Simulation summary

At the r²SCAN with HSE06 band edges level, orthorhombic CaGa2Se4 (Fddd) (remark: only lower bounds) shows a p-type doping limit above the VBM of 0.04 eV and an n-type doping limit below the CBM of 0.91 eV.

According to r²SCAN+rVV10 on a learned potential's paths, Te migration by the vacancy mechanism in rhombohedral Sb2Te3 (R-3m) (charge: -2, path: the easiest) has a migration barrier Em of 0.80 eV.

According to DFT-r2SCAN, the (001) surface of MgGa2SiAs4 (I-42m) (ending in half a plane of Ga over 2 As) has a shift of the outer Ga atoms toward the vacuum, relative to the slab midplane of -1.21 Å.

According to DFT-r2SCAN, Sr2NiReO6 (I4/m) has a Re–O nearest-neighbor distance of 1.90 Å, a Ni–O nearest-neighbor distance of 2.03 Å and a Sr–O nearest-neighbor distance of 2.61 Å.